Calculated properties

SCAN run on Al2PSb (space group P-4m2), at p = 2 GPa finished: volume per atom = 23.8 Å³ per atom
GGA-PBEsol run on Sc3PtAu2 (space group P-3m1) finished: volume per atom = 18.4 Å³ per atom